Simulation summary

Compound, Symmetry, System, Theory, Result
NbV6Fe6C8, P6/m, -, DFT-PBE, a 9.092 angstrom; lattice constant c 2.795 angstrom
tetragonal Fe2Ni9Pt, P4/mmm, (100)-plane biaxial strain: +4.5%, DFT-PBEsol, calculated E_gap 0.0 eV
tetragonal N8Si5Zr, I-4, using the GeSi5N8 cell parameters, rev-vdW-DF2, calculated E_gap 3.5 eV
hexagonal AlC2Ta3, P63/mmc, (0001)-plane biaxial strain: +2.4%, DFT-r2SCAN, "electronic DOS in a window of about ±0.4 eV centered on the Fermi energy 0.241 states/eV per atom; strain energy 22.18 meV atom⁻¹; average in-plane normal stress (+ tensile, − compressive) 10.31 GPa"